Computed values

## orthorhombic Pt3As2 [Ibam, #72]
r²SCAN results
ω_p: 3.62 eV
RMS Fermi velocity: 5.65 ×10⁵ m/s
product of electrical resistivity ρ and carrier mean free path λ: 22.8 ×10⁻¹⁶ Ω m²
plasma frequency along the direction where it is lowest: 3.29 eV
maximum plasma frequency: 3.83 eV
resistivity × MFP along the best axis: 19.6 ×10⁻¹⁶ Ω m²

## SrVH2O [I4/mcm]
r²SCAN shifted to the HSE06 gap results
refractive index at 589 nm (E ⊥ c): 2.25
n (E ∥ c, λ = 589 nm): 2.34

## monoclinic CuS2O8 [C2/m, #12]
r²SCAN+rVV10 shifted to the HSE06 gap results
photon energy hν at the 10 per micron onset of direct absorption: 0.70 eV
α_direct at λ = 589 nm: 26 per μm
maximum theoretical PV efficiency for a 0.5-micrometer-thick absorber (direct absorption only): 23.4 %

## tetragonal GaNi8 [I4/mmm, #139]
r²SCAN results
mean atoms-in-molecules (AIM) basin volume for Ni: 10.7 Å3
mean atoms-in-molecules (AIM) basin volume for Ga: 10.8 Å3

## Y2Se3 [C2/c]
r²SCAN+rVV10 results
yttrium 4d occupation number per atom: 1.8
selenium 4p occupation number per atom: 4.7
centroid of the occupied Se 4p PDOS (E_VBM = 0): -1.85 eV

## LaPdPtIn [P-3m1]
r²SCAN results
mean Bader effective charge Q_B of La: 1.59 e
mean Bader effective charge Q_B of Pd: -0.80 e
mean Bader effective charge Q_B of Pt: -1.21 e
mean Bader effective charge Q_B of In: 0.43 e

## monoclinic PtRb3P2 [C2/c, #15]
r²SCAN+rVV10 results
Pt 5d projected DOS at the Fermi level (states/eV per Pt atom): 0.14
P 3p projected DOS at the Fermi level (states/eV per P atom): 0.23

## tetragonal ordered Mg0.25Hg0.5Cd0.25S [I-42m, #121]
r²SCAN+rVV10 results
elastic stiffness constant C11: 73.7 GPa
elastic stiffness constant C12: 56.8 GPa
elastic stiffness constant C13: 55.9 GPa
elastic stiffness constant C33: 70.5 GPa
elastic stiffness constant C44: 22.5 GPa
elastic stiffness constant C66: 24.0 GPa

## monoclinic HfTl2I4Cl2 [C2/m, #12]
r²SCAN+rVV10 results
EFG V_zz (Tl): 2.56 ×10²¹ V/m²
Tl-site field-gradient asymmetry parameter: 0.50
EFG V_zz (Hf): -26.6 ×10²¹ V/m²
Hf-site field-gradient asymmetry parameter: 0.02
size of the Hf NMR quadrupolar coupling C_Q: 2166 MHz
maximum hafnium nuclear quadrupole resonance (NQR) frequency: 464 MHz

## tetragonal CuZrY2 [P4/mmm, #123]
r²SCAN results
average volume per atom: 24 Å³ per atom

## cubic NpCrRa2O6 [Fm-3m, #225]
r²SCAN+U results
chromium 3d occupation number per atom: 4.1
centroid of the occupied Cr 3d PDOS (E_VBM = 0): -2.60 eV
neptunium 6d occupation number per atom: 1.8
centroid of the occupied Np 6d PDOS (E_VBM = 0): -4.15 eV
neptunium 5f occupation number per atom: 3.7
centroid of the occupied Np 5f PDOS (E_VBM = 0): -1.96 eV

## monoclinic C10H14ClN5O4 [P21/m, #11]
r²SCAN+rVV10 shifted to the HSE06 gap results
zero-frequency electronic refractive index: 1.75
high-frequency relative permittivity: 3.05
optical constant n at 589 nm: 1.80
optical birefringence (λ → ∞): 0.348
Δn at 589 nm: 0.411
V_d: 18

## hexagonal Ga2Ir3Ba [P6/mmm, #191]
r²SCAN results
remark: metallic, and in good metals electrons carry most of the heat
ratio of bulk modulus to shear modulus: 2.03
longitudinal speed of sound: 4.47 km s⁻¹
transverse speed of sound: 2.44 km s⁻¹
mean sound velocity v_m: 2.72 km s⁻¹
T_D: 307 K
amorphous limit of the lattice thermal conductivity: 0.75 W/(m·K)

## Sc3MgAl2 [P4/mmm]
r²SCAN results
EFG V_zz (Mg): 0.82 ×10²¹ V/m²
Mg-site field-gradient asymmetry parameter: 0.00
size of the Mg NMR quadrupolar coupling C_Q: 3.94 MHz
maximum magnesium nuclear quadrupole resonance (NQR) frequency: 1.18 MHz
EFG V_zz (Al): -0.57 ×10²¹ V/m²
Al-site field-gradient asymmetry parameter: 0.00

## hexagonal PbKAs [P63mc, #186]
r²SCAN+rVV10 results
electron effective mass in the ab plane: 0.21 m_e
m_e*[001]: 0.46 m_e

## Sc3Hf4TiN8 [R-3m]
r²SCAN results
real part of the dielectric function at 633 nm: -7.2
ε″(633 nm): 1.7

## tetragonal Sn4Ir3NiBa2 [P-4m2, #115]
r²SCAN results
electronic DOS at the Fermi energy: 0.74 per eV per atom

## orthorhombic AsClF2 [Ama2, #40]
r²SCAN+rVV10 results
computed min. direct gap: 4.67 eV

## rhombohedral Ir2Rh7La3 [R-3m, #166]
r²SCAN results
interband contribution to ε_2 at 0.5 eV: 98
interband contribution to ε_2 at 0.75 eV: 61
interband contribution to ε_2 at 1 eV: 44
interband contribution to ε_2 at 1.25 eV: 46
interband contribution to ε_2 at 1.5 eV: 44
interband contribution to ε_2 at 2 eV: 27

## monoclinic TiC2N6H12F6 [C2/m, #12]
r²SCAN+rVV10 results
hull distance: 2 meV/atom
cohesive energy: 4.29 eV/atom
theoretical density: 1.86 g cm⁻³

## triclinic SrMoO6Se [P-1, #2]
r²SCAN results
hull distance: 0.0 meV/atom
cohesive energy: 5.10 eV/atom
theoretical density: 4.59 g cm⁻³

## monoclinic SrSb2S4 [P21/c, #14]
r²SCAN+rVV10 results
mean Bader effective charge Q_B of Sr: 1.58 e
mean Bader effective charge Q_B of Sb: 1.26 e
mean Bader effective charge Q_B of S: -1.02 e

## Na3SeF [Pm-3m]
r²SCAN results
shortest Na–F bond length: 2.24 angstrom
shortest Na–Se bond length: 3.17 angstrom

## triclinic SnInF4 [P-1, #2]
r²SCAN results
energy separation between the two highest valence bands: 0.80 eV